DFT results

KOCN (potassium isocyanate) (Ima2, orthorhombic) was studied in DFT-r2SCAN (remark: without LO-TO splitting), where its maximum zone-center phonon frequency (no LO-TO splitting) equals 2212 cm-1.